Computed values

compound  symmetry  system  functional  surface energy [J/m2]
La4Ni3Ir  Pmm2  (001) surface, no spin  r²SCAN  0.6
Ti5Ge4  Pnma  (031) surface  r²SCAN  1.8